First-principles data

- ordered Ta0.5Nb0.5CoSi0.75Ge0.25 [I-42m, no. 121]: WC (remark: doubtful: it includes the strain energy of another functional's geometry) ΔH_mix relative to TaNbCo2Si2 (P-4m2) and TaNbCo2Ge2 (P-4m2) -0.943 meV/atom